{"formula": "monoclinic LaAgSnTe3", "sg": "P2_1/m", "xc": "r2SCAN+rVV10", "volume [Å³/atom]": 31.5}
{"formula": "trigonal SrPdWO6", "sg": "P312", "case": "at 300 K", "xc": "r2SCAN", "lattice thermal conductivity [W/(m K)]": 4.6, "isotopically pure lattice thermal conductivity [W/(m K)]": 4.6, "lattice thermal conductivity in 100 nm grains [W/(m K)]": 3.4, "lattice thermal diffusivity [mm²/s]": 2.0, "isochoric heat capacity [MJ/(m³ K)]": 2.24, "heat capacity weighted anharmonic linewidth percent of frequency": 1.5}
{"formula": "tetragonal Ruddlesden-Popper Sr3Hf2O7", "sg": "I4/mmm", "xc": "r2SCAN", "electron Frohlich coupling": 3.31, "electron polaron binding [meV]": 189, "electron polaron mass [m_e]": 1.6, "hole Frohlich coupling": 5.35, "hole polaron binding [meV]": 315, "mean longitudinal polar phonon [meV]": 54}
{"formula": "Eu2MgSi2O7", "sg": "P-421m", "case": "at 300 K", "xc": "r2SCAN", "frequency below which heat is carried in 100 nm grains (50%) [cm-1]": 54, "frequency below which heat is carried in 100 nm grains (90%) [cm-1]": 377}
{"formula": "rhombohedral YBiFe2O6", "sg": "R3", "xc": "r2SCAN+U and HSE06", "highest polar longitudinal frequency [cm-1]": 664}
{"formula": "monoclinic GdCuS2", "sg": "P2_1/c", "xc": "r2SCAN", "rms displacement at 298 K (Gd, a) [Å]": 0.085, "rms displacement at 298 K (Gd, b) [Å]": 0.077, "rms displacement at 298 K (Gd, c) [Å]": 0.084, "rms displacement at 298 K (Cu, a) [Å]": 0.107, "rms displacement at 298 K (Cu, b) [Å]": 0.116, "rms displacement at 298 K (Cu, c) [Å]": 0.126}
{"formula": "trigonal CaMg2SbAs", "sg": "P3m1", "case": "n-type conduction", "xc": "HSE06+SOC", "highest power factor over relaxation time (300 K) [×10¹⁰ W/(m K² s)]": 20, "highest power factor over relaxation time (600 K) [×10¹⁰ W/(m K² s)]": 51, "highest power factor over relaxation time (900 K) [×10¹⁰ W/(m K² s)]": 84}
{"formula": "monoclinic K3BP2", "sg": "C2/c", "case": "at 300 K", "xc": "r2SCAN+rVV10", "lattice thermal conductivity within one 100 nm grain (a) [W/(m K)]": 1.0, "lattice thermal conductivity within one 100 nm grain (b) [W/(m K)]": 0.76, "lattice thermal conductivity within one 100 nm grain (c) [W/(m K)]": 1.1}
{"formula": "monoclinic Ti3O3N2", "sg": "Cm", "xc": "r2SCAN", "refractive indices for light polarised (at θ = 85° from z and φ = 180° from x)": 2.576, "refractive indices for light polarised (at θ = 5° from z and φ = 0° from x)": 2.787, "refractive indices for light polarised (along b)": 3.038}
{"formula": "cubic Na10Be4Si4O17", "sg": "P-43m", "xc": "r2SCAN", "remark": "signs depend on the cell's orientation", "second-harmonic coefficient (d14) [pm/V]": -0.27}
{"formula": "Sr2AgCuO4", "sg": "P4/mmm", "case": "electrons", "xc": "HSE06+SOC", "Seebeck coefficient at 300 K (doping 1e+18 per cm³) [μV/K]": 16, "Seebeck coefficient at 300 K (doping 1e+19 per cm³) [μV/K]": 16, "Seebeck coefficient at 300 K (doping 1e+20 per cm³) [μV/K]": 16, "Seebeck coefficient at 300 K (doping 1e+21 per cm³) [μV/K]": 14}
{"formula": "tetragonal Hg2GeSe4", "sg": "I-4", "case": "at 300 K", "xc": "r2SCAN+rVV10", "frequency below which heat is carried (50%) [cm-1]": 19, "frequency below which heat is carried (90%) [cm-1]": 46}